| Formula | Symmetry | Case | Method | Remark | Result |
|---|---|---|---|---|---|
| fluorite-type CoSi2 | Fm-3m | Pt migration by the vacancy mechanism, path: the lowest for long-range travel, on Co's site, paired with a vacancy of Co | PBEsol | a rival form or path lies close; not checked against measurements | migration barrier at a hydrostatic volume change of -1.5% 2.952 eV; migration barrier at a hydrostatic volume change of +1.5% 2.727 eV; migration barrier at -2% biaxial strain in the (001) plane in the most favourable orientation 2.872 eV; migration barrier at +2% biaxial strain in the (001) plane in the most favourable orientation 2.728 eV; migration barrier at -1% strain under uniaxial stress along [100] in the most favourable orientation 2.843 eV; migration barrier at +1% strain under uniaxial stress along [100] in the most favourable orientation 2.787 eV |
| monoclinic HfO2 | P21/c | C on O's site, on the O site with 3 Hf neighbours at a mean 2.08 Å, net spin 0 μB at charge +2 and 1 μB at charge +1, in a metastable form at charge +2 | HSE06 | one charge is never the lowest (negative U); the spin is unsure; a lower electronic state was found; the host also self-traps holes; such barriers missed their lab check, and real ones can be far lower | classical capture barrier from the configuration-coordinate curves (hole capture at charge +1) 0.50 eV; Marcus capture barrier (hole capture at charge +1) 0.47 eV |
| Ta<sub>4</sub>N<sub>3</sub> | I4/mmm | Ni<sub>i</sub> diffusion, chemically ordered alloy | PBEsol on r2SCAN geometries | not checked against measurements; a lower path may be missing | migration barrier (within the (001) plane) 4.37 eV; upper bound on the migration barrier (in all three dimensions) 4.55 eV; solution energy at the highest saddle (against bulk Ni) 6.57 eV |
| a-Al<sub>2</sub>O<sub>3</sub> (7.2 OH/nm²) | - | full inhibitor layer of butyl(dimethylamino)dimethylsilane (bound by SiMe2(nBu)(NMe2) + H* → SiC6H15* + C2H7N), surface cell area 1.11 nm², 2.7 molecules nm⁻² | HSE06-D3(BJ)//r2SCAN+rVV10 | r2SCAN+rVV10 missed its lab check on layers' densities and losses; one patch of a glass that a learned potential made; the slab has a lower form | mean reaction energy per molecule -1.30 eV; reaction energy of putting back the most weakly held molecule -1.27 eV |